According to r2SCAN+rVV10, Si$_{0.54}$Al$_{0.31}$P$_{0.15}$O$_{1.92}$ glass (remark: a learned potential made the glass) has a mass density of 2.34 g/cm^3.

According to r2SCAN, glassy W$_{0.64}$Mo$_{0.36}$ (remark: a learned potential made the glass; some cells are partly ordered) has a harmonic heat capacity at 500 K of 0.161 kJ/(kg K) and a harmonic heat capacity at 600 K of 0.162 kJ/(kg K).

At the HSE06 level, Al$_{0.47}$Si$_{0.29}$Ta$_{0.19}$Ti$_{0.05}$O$_{1.86}$ glass (remark: a learned potential made the glass) shows a theoretical E$_{g}$ including tail states of 4.750 eV.

According to r2SCAN+rVV10, Hf$_{0.74}$Mg$_{0.19}$Al$_{0.07}$O$_{1.78}$ glass (remark: a learned potential made the glass; this method failed its lab check; its conductivities tend to be low) has a κ$_{AF}$ at 100 K of 0.398 W m-1 K-1, a κ$_{AF}$ at 150 K of 0.564 W m-1 K-1, a κ$_{AF}$ at 200 K of 0.692 W m-1 K-1, a κ$_{AF}$ at 250 K of 0.785 W m-1 K-1, a κ$_{AF}$ at 400 K of 0.936 W m-1 K-1 and a κ$_{AF}$ at 500 K of 0.982 W m-1 K-1.